At the GGA-PBEsol level, TaWTiN3 [P3] shows an average DOS within approximately ±0.4 eV of the Fermi level of 0.151 states/eV per atom.
According to LDA, a neutral N vacancy (site 1 of 6) in HfZrN2 [Pm] (24-atom cell) has an average DOS within approximately ±0.4 eV of the Fermi level of 0.319 states/eV per atom.
According to r²SCAN, a neutral Si-site vacancy (V_{Si}) in 3R-calcium disilicide (48 atoms per supercell) (remark: doubtful: the average over energy may be far from the value at the Fermi level itself, and can even change the other way) has an average DOS within approximately ±0.4 eV of the Fermi level of 0.220 states/eV per atom.
At the GGA-PBE level, B33 ZrNi shows an average DOS within approximately ±0.4 eV of the Fermi level of 0.849 states/eV per atom.
At the optB88-vdW level, a neutral S-site vacancy (V_{S}) (next to 3 W) in NbWS₂Se₂ [P3m1] (24 atoms per supercell) shows an average DOS within approximately ±0.4 eV of the Fermi level of 0.443 states/eV per atom.
According to GGA-PBE, a neutral Sn antisite on the Sb site (Sn_{Sb}) in Au₂InSn₂Sb [P-4m2] (24 atoms per supercell) has an average DOS within approximately ±0.4 eV of the Fermi level of 0.407 states/eV per atom.
According to r²SCAN, a neutral In vacancy in Ba4Mg2In2Si3Ge [Fmm2] (24-atom cell) has an average DOS within approximately ±0.4 eV of the Fermi level of 0.423 states/eV per atom.
At the GGA-PBE level, ordered TaAs₀.₅P₀.₅ [Imm2] shows an average DOS within approximately ±0.4 eV of the Fermi level of 0.201 states/eV per atom.
At the TPSS level, a Se atom occupying a S lattice site (Se_{S}) (next to 4 W and 2 Zr) in ZrWS₂ [Pmm2] (Se doping level: 25%) shows an average DOS within approximately ±0.4 eV of the Fermi level of 0.629 states/eV per atom.
At the GGA-PBE level, an Au atom occupying a Ru lattice site (Au_{Ru}) in RuIrSi₄ [P4/mmm] (substitution level 1/4) shows an average DOS within approximately ±0.4 eV of the Fermi level of 0.430 states/eV per atom.
At the SCAN level, Ti2SiGe [Pmmm] shows an average DOS within approximately ±0.4 eV of the Fermi level of 0.567 states/eV per atom.
According to GGA-PBEsol, a neutral Sc antisite on the Ni site (Sc_{Ni}) in C15 ScNi₂ (24 atoms per supercell) has an average DOS within approximately ±0.4 eV of the Fermi level of 0.772 states/eV per atom.